r2SCAN with spin–orbit coupling run on Ta6Sr3Si4O26 in P-62m finished: hole-band spin splitting = 0.00 meV, spin splitting of the conduction band = 0.00 meV
r2SCAN with spin–orbit coupling run on LaCuSnSe3 (lanthanum copper tin selenide) in Cmcm finished: hole-band spin splitting = 0.00 meV, k-linear spin-splitting coefficient of the valence band = 0.00 eV Å, spin splitting of the conduction band = 0.00 meV, coefficient α of the linear-in-k spin splitting in the conduction band = 0.00 eV Å
r2SCAN with spin–orbit coupling run on CsYW2O8 (cesium yttrium tungsten oxide) in P-3m1 finished: hole-band spin splitting = 0.00 meV, k-linear spin-splitting coefficient of the valence band = 0.00 eV Å, spin splitting of the conduction band = 0.00 meV, coefficient α of the linear-in-k spin splitting in the conduction band = 0.00 eV Å
r2SCAN with spin–orbit coupling run on GaAg2SbSe4 in I-4 finished: hole-band spin splitting = 72 meV, spin splitting of the conduction band = 0.00 meV, coefficient α of the linear-in-k spin splitting in the conduction band = 0.15 eV Å
r2SCAN with spin–orbit coupling run on C9H9ClN2O2 in P-1 finished: hole-band spin splitting = 0.00 meV, k-linear spin-splitting coefficient of the valence band = 0.00 eV Å, spin splitting of the conduction band = 0.00 meV, coefficient α of the linear-in-k spin splitting in the conduction band = 0.00 eV Å
r2SCAN with spin–orbit coupling run on Cs4RbK3F8 in R-3m finished: hole-band spin splitting = 0.00 meV, k-linear spin-splitting coefficient of the valence band = 0.00 eV Å, spin splitting of the conduction band = 0.00 meV, coefficient α of the linear-in-k spin splitting in the conduction band = 0.00 eV Å
r2SCAN with spin–orbit coupling run on C26H34I2N6Ni in P-1 finished: hole-band spin splitting = 0.00 meV, k-linear spin-splitting coefficient of the valence band = 0.00 eV Å, spin splitting of the conduction band = 0.00 meV, coefficient α of the linear-in-k spin splitting in the conduction band = 0.00 eV Å
r2SCAN with spin–orbit coupling run on CaYb(CN2)Cl2 in Cm finished: hole-band spin splitting = 11 meV, spin splitting of the conduction band = 2 meV
r2SCAN with spin–orbit coupling run on monoclinic Ag2Mo2O7 in P21/c finished: hole-band spin splitting = 0.00 meV, k-linear spin-splitting coefficient of the valence band = 0.00 eV Å, spin splitting of the conduction band = 0.00 meV, coefficient α of the linear-in-k spin splitting in the conduction band = 0.00 eV Å
r2SCAN with spin–orbit coupling run on Y3BiO7 (yttrium bismuth oxide) in Cmcm finished: hole-band spin splitting = 0.00 meV, k-linear spin-splitting coefficient of the valence band = 0.00 eV Å, spin splitting of the conduction band = 0.00 meV, coefficient α of the linear-in-k spin splitting in the conduction band = 0.00 eV Å
r2SCAN with spin–orbit coupling run on Ba4CaZr5O15 in P4/m finished: hole-band spin splitting = 0.00 meV, k-linear spin-splitting coefficient of the valence band = 0.00 eV Å, spin-orbit split-off energy of the conduction band = 0.080 eV, spin splitting of the conduction band = 0.00 meV, coefficient α of the linear-in-k spin splitting in the conduction band = 0.00 eV Å
r2SCAN with spin–orbit coupling run on MgAu2O4 (magnesium gold oxide) in I4_1/a finished: hole-band spin splitting = 0.00 meV, k-linear spin-splitting coefficient of the valence band = 0.00 eV Å, spin splitting of the conduction band = 0.00 meV, coefficient α of the linear-in-k spin splitting in the conduction band = 0.00 eV Å
r2SCAN with spin–orbit coupling run on Ba2Ge2Te5 in Pna21 finished: hole-band spin splitting = 4 meV, spin splitting of the conduction band = 0.00 meV, coefficient α of the linear-in-k spin splitting in the conduction band = 0.19 eV Å
r2SCAN with spin–orbit coupling run on Ca2LaCuSe4 (calcium lanthanum copper selenide) in Cmcm finished: hole-band spin splitting = 0.00 meV, k-linear spin-splitting coefficient of the valence band = 0.00 eV Å, spin splitting of the conduction band = 0.00 meV, coefficient α of the linear-in-k spin splitting in the conduction band = 0.00 eV Å
r2SCAN with spin–orbit coupling run on rubidium hexafluorozirconate in Cmcm finished: hole-band spin splitting = 0.00 meV, k-linear spin-splitting coefficient of the valence band = 0.00 eV Å, spin splitting of the conduction band = 0.00 meV, coefficient α of the linear-in-k spin splitting in the conduction band = 0.00 eV Å
r2SCAN with spin–orbit coupling run on C12H16K2MgN12O16 in C2/m finished: hole-band spin splitting = 0.00 meV, k-linear spin-splitting coefficient of the valence band = 0.00 eV Å, spin splitting of the conduction band = 0.00 meV, coefficient α of the linear-in-k spin splitting in the conduction band = 0.00 eV Å
r2SCAN with spin–orbit coupling run on Ba6N3HCl2 in P-3m1 finished: hole-band spin splitting = 0.00 meV, k-linear spin-splitting coefficient of the valence band = 0.00 eV Å, spin splitting of the conduction band = 0.00 meV, coefficient α of the linear-in-k spin splitting in the conduction band = 0.00 eV Å
r2SCAN with spin–orbit coupling run on gold(III) selenide in C2/c finished: hole-band spin splitting = 0.00 meV, k-linear spin-splitting coefficient of the valence band = 0.00 eV Å, spin splitting of the conduction band = 0.00 meV, coefficient α of the linear-in-k spin splitting in the conduction band = 0.00 eV Å
r2SCAN with spin–orbit coupling run on C7H11NO4 in P21 finished: hole-band spin splitting = 2 meV, spin splitting of the conduction band = 0.00 meV
r2SCAN with spin–orbit coupling run on CsTiSe3 (cesium titanium selenide) in P-1 finished: hole-band spin splitting = 0.00 meV, k-linear spin-splitting coefficient of the valence band = 0.00 eV Å, spin splitting of the conduction band = 0.00 meV, coefficient α of the linear-in-k spin splitting in the conduction band = 0.00 eV Å
r2SCAN with spin–orbit coupling run on Ra2LaPaO6 in Fm-3m finished: hole-band spin splitting = 0.00 meV, k-linear spin-splitting coefficient of the valence band = 0.00 eV Å, spin splitting of the conduction band = 0.00 meV, coefficient α of the linear-in-k spin splitting in the conduction band = 0.00 eV Å
r2SCAN with spin–orbit coupling run on Br3Cl in P-1 finished: hole-band spin splitting = 0.00 meV, k-linear spin-splitting coefficient of the valence band = 0.00 eV Å, spin splitting of the conduction band = 0.00 meV, coefficient α of the linear-in-k spin splitting in the conduction band = 0.00 eV Å
r2SCAN with spin–orbit coupling run on CaAs3F15 in P2_12_12_1 finished: hole-band spin splitting = 2 meV, spin splitting of the conduction band = 3 meV
r2SCAN with spin–orbit coupling run on Tl2InBr5 (thallium indium bromide) in I4mm finished: hole-band spin splitting = 69 meV, spin splitting of the conduction band = 0.00 meV
r2SCAN with spin–orbit coupling run on Rb4CuAuP2 (rubidium copper gold phosphide) in C2/m finished: hole-band spin splitting = 0.00 meV, k-linear spin-splitting coefficient of the valence band = 0.00 eV Å, spin splitting of the conduction band = 0.00 meV, coefficient α of the linear-in-k spin splitting in the conduction band = 0.00 eV Å
r2SCAN with spin–orbit coupling run on NaBa2TcN4 (sodium barium technetium nitride) in Pmmn finished: hole-band spin splitting = 0.00 meV, k-linear spin-splitting coefficient of the valence band = 0.00 eV Å, spin splitting of the conduction band = 0.00 meV, coefficient α of the linear-in-k spin splitting in the conduction band = 0.00 eV Å
r2SCAN with spin–orbit coupling run on Al2SeO6 in Pnnm finished: hole-band spin splitting = 0.00 meV, k-linear spin-splitting coefficient of the valence band = 0.00 eV Å, spin splitting of the conduction band = 0.00 meV, coefficient α of the linear-in-k spin splitting in the conduction band = 0.00 eV Å
r2SCAN with spin–orbit coupling run on K2LiSbBr6 in R-3 finished: hole-band spin splitting = 0.00 meV, k-linear spin-splitting coefficient of the valence band = 0.00 eV Å, spin splitting of the conduction band = 0.00 meV, coefficient α of the linear-in-k spin splitting in the conduction band = 0.00 eV Å
r2SCAN with spin–orbit coupling run on C2H3InO5 in I-42d finished: hole-band spin splitting = 0.00 meV, spin splitting of the conduction band = 0.00 meV
r2SCAN with spin–orbit coupling run on Ba6Ge2NH in P2_1/c finished: hole-band spin splitting = 0.00 meV, k-linear spin-splitting coefficient of the valence band = 0.00 eV Å, spin splitting of the conduction band = 0.00 meV, coefficient α of the linear-in-k spin splitting in the conduction band = 0.00 eV Å
r2SCAN with spin–orbit coupling run on C12H6Br4 in C2/c finished: hole-band spin splitting = 0.00 meV, k-linear spin-splitting coefficient of the valence band = 0.00 eV Å, spin splitting of the conduction band = 0.00 meV, coefficient α of the linear-in-k spin splitting in the conduction band = 0.00 eV Å
r2SCAN with spin–orbit coupling run on MgZnBr4 in C2/m finished: hole-band spin splitting = 0.00 meV, k-linear spin-splitting coefficient of the valence band = 0.00 eV Å, spin splitting of the conduction band = 0.00 meV, coefficient α of the linear-in-k spin splitting in the conduction band = 0.00 eV Å